ferropseudobrookite (iron dititanate) was studied in r2SCAN, where its bulk modulus equals 189 GPa.
Within r2SCAN, Zn7Ge(SH)8Cl8 [P1, triclinic] is found to have a formation energy of -0.8 eV per atom.
Within r2SCAN, the (100) surface of HfZrRu2 [Fm-3m] is found to have a surface energy of 2.5 J/m².
RbLiSn2 [R-3m, rhombohedral] was studied in r2SCAN+rVV10, where its magnetic moment equals 0.0 μB per atom.
Within r2SCAN+rVV10, As2S3 (diarsenic trisulfide) [Pmn2_1, orthorhombic] is found to have a density of 3.11 g/cm³, an energy above competing phases of 21 meV/atom and a cohesive energy of 3.22 eV/atom. Experiment gives As2S3 (phase not stated) a density of 3.43 g/cm³ (printed as specific gravity) and a cohesive energy of 3.32 eV per atom (heats of formation).
Within r2SCAN, a (100)-oriented Ta3NbW2Re4 surface [I4/mmm, tetragonal] is found to have a surface energy of 3.4 J/m².
Within r2SCAN, YOF (yttrium oxyfluoride) [Pnma, orthorhombic] is found to have a bulk modulus of 141 GPa.
Sc9Ti2Ta2C11 [P1, triclinic] was studied in r2SCAN, where its density equals 5.19 g/cm³, its cohesive energy equals 6.76 eV/atom and its states at Fermi level equals 0.029 per eV per atom.